DFT results

crystal & case & functional & shortest hydrogen bond (Cl-H···O, from the adsorbate's H to the acceptor) [Å] & largest change in Cl-H bond length on adsorption [Å] \\
\hline
HCl adsorbed on silanol-terminated α-quartz SiO$_{2}$(0001), 9.7 geminal Si–OH nm⁻² & 0.70 intact molecules per nm² & r2SCAN+rVV10 & 1.62 & 0.058 \\